PET-MAD-S 1.6 (machine-learned potential) gives Ta10MoW (space group C2/m) a lowest q = 0 optical phonon frequency ν_opt (minus sign if imaginary) of 71.54 cm⁻¹.
PET-MAD-S 1.6 (machine-learned potential) gives Zn₃NF₃ (space group Pm3̄m, #221) a lowest q = 0 optical phonon frequency ν_opt (minus sign if imaginary) of 104.6 cm⁻¹, an isotropic average of the lattice thermal conductivity tensor at 300 K of 4.981 W/(m K) and an average lattice thermal conductivity of the isotopically pure crystal at 300 K of 5.012 W/(m K).
PET-OMAD-S (machine-learned potential) predicts that BaCa₄Cd (space group P4/mmm, #123) (under biaxial strain of +1.5% in the (001) plane) has a lowest q = 0 optical phonon frequency ν_opt (minus sign if imaginary) of 37.66 cm⁻¹.
LDA gives LuAlO₃ (space group P2₁/m, #11) a lowest q = 0 optical phonon frequency ν_opt (minus sign if imaginary) of 81.19 cm⁻¹.
optPBE-vdW gives InSb-IV (space group Cmcm, #63) (uniaxial strain ∥ [100]: +2.4%) a lowest q = 0 optical phonon frequency ν_opt (minus sign if imaginary) of 12.31 cm⁻¹.
r²SCAN predicts that Cs3Au2I (space group Immm) (-1% uniaxial strain along [001]) has a lowest q = 0 optical phonon frequency ν_opt (minus sign if imaginary) of 24.98 cm⁻¹.
HSE predicts that Hf₆N₂O (space group P3̄1m, #162) (under an applied pressure of 5 GPa) has a lowest q = 0 optical phonon frequency ν_opt (minus sign if imaginary) of 108.2 cm⁻¹.
GGA-PBEsol predicts that LaSr2Ca3 (space group P4/mmm) has a lowest q = 0 optical phonon frequency ν_opt (minus sign if imaginary) of 44.47 cm⁻¹.